| Compound | Symmetry | System | Method | Remark | Result |
|---|---|---|---|---|---|
| LaC8 | P6/mmm | (10-11) surface, 6.3 Å film | LDA | - | density of states within about 0.2 eV of the Fermi energy 0.167 states/eV per atom |
| Ti4Fe3Pd | P4/mmm | - | BEEF-vdW | - | magnetization M 0.08 Bohr magnetons per atom |
| Ti2NbNi3Cu3Al3 | Imm2 | - | HSE | - | E_f -0.45 eV/atom |
| NaNdSe2 | R-3m | - | r²SCAN | doubtful: the cell isn't fully relaxed | magnetization M 0.75 Bohr magnetons per atom |
| Ba5Bi2O2 | C2/m | - | HSE | - | calculated VBM–CBM gap 1.42 eV |
| Mo2Cr | P-3m1 | (0001) surface, film 10.6 angstroms in thickness | r²SCAN | - | surface energy 3.03 J m⁻² |
| ordered Hg0.75Zn0.25Se | I-42m | (100) surface, film 9.0 angstroms in thickness | GAM | - | electron affinity 5.00 eV |
| HgAlGaSe2 | C2/m | - | r²SCAN | - | aggregate compressional wave velocity VP 2.489 km s⁻¹; aggregate shear-wave velocity VS 1.391 km s⁻¹; ΘD (elastic) 152.0 K |
| In2AlAs2Sb | I-4m2 | (100) surface, film 6.5 angstroms in thickness | r²SCAN | - | IP 4.87 eV |
| ordered InP0.75Sb0.25 | Pmm2 | point defect Pb_In (next to 2 P and 2 Sb), substituted fraction x = 1/16 | HSE | - | calculated largest Eg near the Fermi energy 0.319 eV; calculated HOMO-LUMO energy gap ΔEHL 0.000 eV |
| SiBi3O7 | P63 | neutral O vacancy (1-fold site), 44-atom cell | HISS | - | density of states within about 0.4 eV of the Fermi energy 0.262 states/eV per atom |
| In5As2Sb3 | C2/m | neutral Sb vacancy (site 1 of 2), 30-atom cell, from the pure elements | MACE-MPA-0 (machine-learned potential) | - | E_f 0.08 eV |
| FeSb2O6 | P4_2/mnm | (100) surface, film 9.4 angstroms in thickness | GGA-PBEsol | doubtful: the result may have an error that comes from the set-up or the analysis | maximum local spin moment 3.531 μ_B |
| CaMgIn | P4/nmm | - | MACE-MPA-0 (machine-learned potential) | without LO-TO splitting | maximum zone-center phonon frequency (no LO-TO splitting) 205 cm-1 |
| AgBS2 | I-42d | - | MACE-MPA-0 (machine-learned potential) | - | E_f -0.23 eV/atom |
| Pb8Sn2Se3S3Te4 | Amm2 | - | HSE | - | calculated VBM–CBM gap 0.76 eV |
| Ca3IrAl3Si2 | - | (10-10) slab, around 12 Å in thickness, indices relative to the ordered structure's axes, outermost Ca exchanged for Mg | HSE | - | calculated VBM–CBM gap 0.00 eV |
| rocksalt SnTe | - | point defect Nb_Sn, substituted fraction x = 1/16 | r2SCAN+rVV10 | - | substitution energy E_sub 0.95 eV |
| KInSbH | R3m | neutral point defect V_Sb, pure-element reservoirs, 52-atom supercell | GGA-PBEsol | - | E_f 2.00 eV |
| Y2Rh2Zn | C2/c | (010) surface, 8.0 Å film | HSE | doubtful: it includes the strain energy of another functional's geometry | surface energy 1.41 J m⁻² |
| MgHfPt2Bi2 | I-42d | - | PET-OMat-S (machine-learned potential) | - | lowest zone-centre optic mode frequency (negative when imaginary) 55.62 cm-1 |
| Ti3Te2Se2 | Pm | point defect Br_Se (site 2 of 4), with 12.5% bromine | GGA-PBEsol | - | density of states within about 0.4 eV of the Fermi energy 0.623 states/eV per atom |
| Ge7Si4C | Cm | neutral point defect Si_Ge (site 4 of 7), 36 atoms/cell | HSE12s | - | density of states within about 0.4 eV of the Fermi energy 0.041 states/eV per atom |
| Hf3Ta2S2Se8 | Cm | atomically thin sheet, layer count 1 | r2SCAN+rVV10 | - | density of states within about 0.2 eV of the Fermi energy 0.321 states/eV per atom |